First-principles data

InFe4Ta (F-43m, #216), neutral indium monovacancy, supercell size: 24 atoms
functional: HSE06
density of states N(E) averaged over approximately E_F ± 0.4 eV: 0.478 states/eV per atom
near-E_F spin polarization: -39.61 %
net spin magnetization integrated over the cell: 36.96 μB
largest local spin magnetic moment μ_spin: 2.920 μB

CdMo6S8 (R-3, #148)
functional: r2SCAN+D3(BJ)
density of states N(E) averaged over approximately E_F ± 0.4 eV: 0.508 states/eV per atom

Ti4C3Ge (P63/mmc), Hf substituting for Ti (6-fold site), 3.12% Hf
functional: r2SCAN+SOC
density of states N(E) averaged over approximately E_F ± 0.4 eV: 0.269 states/eV per atom

Mg2Cu7Ca3 (R-3m, #166)
functional: N12
density of states N(E) averaged over approximately E_F ± 0.4 eV: 0.500 states/eV per atom

Au2Nb3 (I4/mmm, #139), germanium substitutional on gold, 1/10 substitution
functional: r2SCAN
density of states N(E) averaged over approximately E_F ± 0.4 eV: 0.566 states/eV per atom

TaTi2Ge2 (P4/mbm, #127), neutral tantalum monovacancy, supercell size: 30 atoms
functional: LDA
density of states N(E) averaged over approximately E_F ± 0.4 eV: 0.618 states/eV per atom

Ti3FeAl3Si2 (P31m), Ni substituting for Si, 1 in 6
functional: LAK
density of states N(E) averaged over approximately E_F ± 0.4 eV: 0.553 states/eV per atom

MgVGaO4 (Imma)
functional: PBEsol
density of states N(E) averaged over approximately E_F ± 0.4 eV: 0.367 states/eV per atom
near-E_F spin polarization: 90.84 %
largest local spin magnetic moment μ_spin: 1.548 μB

Sc4GaC2Sb (P-6m2), neutral C vacancy, 32-atom cell
functional: rev-vdW-DF2
density of states N(E) averaged over approximately E_F ± 0.4 eV: 0.491 states/eV per atom

Ga5Mg2 (I4/mmm, #139), neutral gallium antisite on the magnesium site, supercell size: 28 atoms
functional: r2SCAN
remark: doubtful
density of states N(E) averaged over approximately E_F ± 0.4 eV: 0.245 states/eV per atom

Ga4InZn3Ca2 (P-4m2, #115), neutral interstitial hydrogen, supercell size: 30 atoms
functional: MGGAC
density of states N(E) averaged over approximately E_F ± 0.4 eV: 0.266 states/eV per atom

Ag2Mg3Sr (P6/mmm, #191), neutral strontium monovacancy, supercell size: 36 atoms
functional: r2SCAN
density of states N(E) averaged over approximately E_F ± 0.4 eV: 0.475 states/eV per atom